Computed values

compound & symmetry & theory & shortest Na–neighbor distance in the first coordination shell [Å] & longest Na–neighbour distance in the first coordination sphere [Å] \\
\hline
Na5Sb5P6H2 & Cm & DFT (PBE) & 2.443 & 3.770 \\
NaYC$_{2}$O$_{6}$ & C2, no. 5 & DFT (PBE) & 2.394 & 2.616 \\